First-principles data

| crystal | system | method | remark | transition level above valence band of amorphous In2O3 (+2/0) [eV] |
|---|---|---|---|---|
| near-interfacial V_O defect (neighbor substitution: 2 Hf → 2 La) in the all-amorphous HfO2/In2O3 heterostructure | a-HfO2 side of interface 1, d = 0.0 Å | TASK | one site in one model; the defect moves or rebonds away from this site; the same calculation in HSE06 missed its lab check | 0.40 |